Calculated properties

trigonal GaAlNAs [P3m1] was studied in PBEsol, where its cell length a equals 3.520 angstrom, its unit-cell parameter c equals 5.985 angstrom, its calculated density equals 4.799 g/cc and its nearest-neighbor distance averaged over all atoms equals 2.084 angstrom. Within PBE+U, orthorhombic Mn2SbNbO6 [Cmcm] is found to have a net magnetic moment μ of 0.00 μB per atom. Within PET-OMat-S (machine-learned potential), trigonal magnesium zinc sulfide (MgZn3S4) [P3m1] is found to have a lowest optical phonon frequency at Γ (imaginary shown as negative) of 53.96 cm⁻¹. Within PBE+D3(BJ), monoclinic hafnium platinum telluride (HfPt2Te6) [C2/m] is found to have an electronic density of states near the Fermi level (within about 0.2 eV) of 0.307 states/eV per atom. monoclinic Zn4S3Se [Pm] (-0.75% [001] uniaxial strain) was studied in r2SCAN, where its effective mass of electrons equals 0.18 m_0. A sheet of Ga3P3H2 was studied in PBE, where its hole effective mass (harmonic mean over directions) equals 0.229 m_0. Within PET-OMAD-S (machine-learned potential), monoclinic indium gallium aluminum nitride (In4GaAlN6) [Cm] is found to have a lowest optical phonon frequency at Γ (imaginary shown as negative) of 83.26 cm⁻¹. rhombohedral yttrium scandium arsenide (YSc3As4) [R-3m] was studied in PBEsol, where its calculated band-gap energy equals 0.00 eV.